Calculated properties

r2SCAN gives Mn4NiIrAs [P4/mmm] a rigidity modulus of 57 GPa and an E of 144 GPa.